DFT results

Formula & Symmetry & Theory & Result \\
\hline
alpha-LiUO2(PO4) & - & DFT-r2SCAN & Pugh ratio (K/G) 1.98; longitudinal sound velocity 3.95 km/s; shear sound velocity 2.17 km/s; average elastic wave velocity v_m 2.42 km/s; Debye temperature (Θ_D) 305 K; glass limit of κ_lat 0.83 W/mK \\
tetragonal Sc2FeRh9 & #123 & DFT-r2SCAN & n(Sc 3d) per atom summed over filled states 1.8; occupied Sc 3d band centre relative to E_F -2.51 eV; n(Fe 3d) per atom summed over filled states 6.4; occupied Fe 3d band centre relative to E_F -3.66 eV; n(Rh 4d) per atom summed over filled states 8.3; occupied Rh 4d band centre relative to E_F -2.61 eV \\
Sr5CrN5 & C2/m & DFT-r2SCAN & mean atomic volume 21.3 Å³ per atom \\
orthorhombic TiVSe2I2 & #44 & r2SCAN+rVV10 & mean atomic volume 26.4 Å³ per atom \\